| Formula | Theory | Remark | Result |
|---|---|---|---|
| reaction Mo((CH3)3CN)(N(CH3)2)* → Mo(N(CH3)2)* + (CH3)3CN* on Si-terminated hexagonal MoSi2(10-11) | harmonic transition-state theory on optB88-vdW//rev-vdW-DF2 | the same calculation in rev-vdW-DF2 missed its lab check on barriers; the saddle has no imaginary mode on a rigid slab | base-10 logarithm of the forward reaction rate constant in s⁻¹ at 200 °C 12.3; base-10 logarithm of the forward reaction rate constant in s⁻¹ at 300 °C 12.7; base-10 logarithm of the forward reaction rate constant in s⁻¹ at 400 °C 13.0; log10 of the reverse rate coefficient in s⁻¹ per surface site at 300 °C, for unit coverages of the reacting species 7.2 |
| decomposition COOH* → CO2* + H* over Al-terminated γ-TiAl(110) | harmonic transition-state theory on rev-vdW-DF2 | this method missed its lab check on barriers | base-10 logarithm of the forward reaction rate constant in s⁻¹ at 200 °C 8.1; base-10 logarithm of the forward reaction rate constant in s⁻¹ at 300 °C 9.0; base-10 logarithm of the forward reaction rate constant in s⁻¹ at 400 °C 9.6; log10 of the reverse rate coefficient in s⁻¹ per surface site at 300 °C, for unit coverages of the reacting species -1.0 |
| elementary step CHC(C)O* + O* → CC(C)O* + OH* on Mo(321) | harmonic transition-state theory on optB88-vdW//rev-vdW-DF2 | the same calculation in rev-vdW-DF2 missed its lab check on barriers | log10(kf/s⁻¹) at 200 °C, per site at unit coverages -6.5; log10(kf/s⁻¹) at 300 °C, per site at unit coverages -3.0; log10(kf/s⁻¹) at 400 °C, per site at unit coverages -0.6; log10 of the reverse rate coefficient in s⁻¹ per surface site at 300 °C, for unit coverages of the reacting species 3.5 |
| CH2OH* → CH2* + OH* on Si/Ti-terminated Ti5Si3(0001) | harmonic transition-state theory on RPBE//rev-vdW-DF2 | its magnetic state may differ from rev-vdW-DF2's; the program warned about an electronic state | base-10 logarithm of the forward reaction rate constant in s⁻¹ at 200 °C 12.1; base-10 logarithm of the forward reaction rate constant in s⁻¹ at 300 °C 12.3; base-10 logarithm of the forward reaction rate constant in s⁻¹ at 400 °C 12.4; log10 of the reverse rate coefficient in s⁻¹ per surface site at 300 °C, for unit coverages of the reacting species -5.1 |